[PBE] Al2CuTi3 (P2/m, monoclinic), (001) facet, 20.4-Å-thick slab: average DOS within approximately ±0.2 eV of the Fermi level = 0.971 states/eV per atom, spin polarization near the Fermi level = 2.75 %, largest single-site spin moment (m_max) = 0.617 μB